DFT-LDA gives CO2 [P3221] (at 4 GPa) (remark: doubtful: it includes the strain energy of another functional's geometry) a ΔH relative to P41212 of 63.97 meV atom⁻¹. BKS (force field) predicts that SiO2 [P6222] (at 4 GPa) has a ΔH relative to P41212 of -13.31 meV atom⁻¹.